Computed values

intermetallic Ca2Zn3Al6(20-21) slab (space group P-62m); DFT (r2SCAN); surface energy per unit area: 1.07 J m⁻²
intermetallic NiIr3(213) slab (space group I4/mmm); DFT (r2SCAN); WF: 5.09 eV
Tb2TeS2(111) slab (space group Pnma); DFT (r2SCAN); surface energy per unit area: 0.60 J m⁻²
HgBeSe2 (mercury beryllium selenide) (space group I-42d); Slack's formula on r²SCAN's elastic constants; Slack-model lattice thermal conductivity κL at room temperature: 3.1 W m-1 K-1
intermetallic YMg2Pd5 (space group I4/mmm); DFT (r2SCAN); calculated density: 8.45 g/cm^3; formation energy ΔEcp relative to the most competing phases: 24 meV/atom; cohesive energy of the solid: 4.28 eV per atom; D(EF): 0.28 per eV per atom
zircon-type scandium vanadate, temperature: 300, grain: 20; Boltzmann equation in PET-MAD, on a structure that the potential relaxed and DFT didn't; coherence (tunnelling) conductivity normalised to total κL at room temperature (BTE, MLIP force constants): 18.04 %; relative contribution of four-phonon processes to the scattering of heat-carrying modes at room temperature, from the Boltzmann transport equation with a machine-learned potential: 11.3 %; Λ at κ_cum/κL = 0.5 (MLP-based phonon BTE, 300 K): 3.7 nm; a-axis lattice thermal conductivity at room temperature (BTE, machine-learned potential): 3.82 W m-1 K-1; lattice thermal conductivity along the b axis at room temperature from the Boltzmann transport equation with a machine-learning potential: 3.82 W m-1 K-1; lattice contribution to the c-axis thermal conductivity at room temperature from Boltzmann transport theory with a machine learning potential (MLP): 4.53 W m-1 K-1
Li4Sr3Si2N6 (space group C2/m); DFT (r2SCAN); bulk elastic modulus: 99 GPa
PbNb5Se8 (lead niobium selenide) (space group C2/m); r²SCAN, from the Fermi surface; ⟨ħω_p⟩: 1.82 eV
Mg2Ag5Cd5 (space group C2/m); DFT (r2SCAN); electron-phonon resistivity at room temperature along the direction of highest conductivity: 5.28 μΩ-cm
Na2OsO4 (sodium osmium oxide) (space group P-62m); r²SCANh; calculated smallest direct gap: 1.55 eV; calculated density: 6.11 g/cm^3; formation energy ΔEcp relative to the most competing phases: 10 meV/atom
TiCrIr2B2 (titanium chromium iridium boride) (space group P-62m); r²SCAN, with independent particles; Im(ñ) of the film at 193 nm: 2.25; film n at 193 nm: 1.55; thickness giving an optical density (OD) of 3 at a wavelength of 193 nm: 48 nm
CsCu3TiSe4 (cesium copper titanium selenide) (space group P21/m); hybrid DFT (HSE06); calculated smallest direct gap: 2.44 eV
tetradymite-type Sb2Te2Se (space group R-3m); optB88-vdW; calculated density: 6.05 g/cm^3; formation energy ΔEcp relative to the most competing phases: -11 meV/atom; D(EF): 0.00 per eV per atom
intermetallic Sc6Fe2Tl(110) slab (space group Immm); DFT (r2SCAN); surface energy per unit area: 1.26 J m⁻²
Al2GeSe (space group I-42d); hybrid DFT (HSE06); calculated Eg: 1.81 eV
Ba2HfO4 (barium hafnium oxide) (space group I4/mmm); Boltzmann equation in r²SCAN; r2SCAN BTE coherent share of κ_lat at room temperature: 6.35 %; r2SCAN Boltzmann-transport lattice thermal conductivity anisotropy (highest/lowest direction) at room temperature: 1.41; smallest principal value of the lattice thermal conductivity tensor at room temperature calculated with the r²SCAN functional: 3.56 W m-1 K-1; average frequency-normalised phonon linewidth at room temperature (Boltzmann transport, r2SCAN): 3.11 %; average κL at room temperature (BTE, r2SCAN): 4.52 W m-1 K-1